When one molybdenum adatom on a 1×1 commensurate palladium overlayer two atomic layers thick on W(110) is calculated with r2SCAN+rVV10 (remark: not checked against measurements; the adatom is metastable, as it's lower once it enters or rearranges the surface; it may sink or react before it hops; the added element's arrangement is assumed), the adatom–surface atom exchange barrier, E_ex is 0.295 eV.
When the Co monomer on Cu(100) with a quarter of the first-layer atoms replaced by Sb is calculated with r2SCAN+rVV10 (remark: not checked against measurements; the adatom is metastable, as it's lower once it enters or rearranges the surface; it may sink or react before it hops; the added element's arrangement is assumed), the adatom–surface atom exchange barrier, E_ex is 0.167 eV.
We ran r2SCAN+rVV10 on a single Ni adatom on Mo(211) (remark: this method missed its lab check on barriers; the program warned about an electronic state; the slab's magnetism may be an artefact) and found that its adatom–surface atom exchange barrier, E_ex is 1.599 eV.